compound  space group  case  method  isomer shift against CaSnO3 or SnO2 (Sn) [mm/s]  quadrupole splitting (Sn) [mm/s]  field gradient Vzz (Sn) [×10²¹ V/m²]  field gradient's asymmetry (Sn)
orthorhombic Cd1 Fe1 O4 Sn1  Imma, no. 74  Sn-119 Moessbauer spectrometry  DFT (r2SCAN)  0.38  0.78  8.21  0.98
tetragonal In4 Sn1 Sr5  P4/mmm, no. 123  Sn-119 Moessbauer spectrometry  DFT (r2SCAN)  2.27  0.59  -7.06  0.00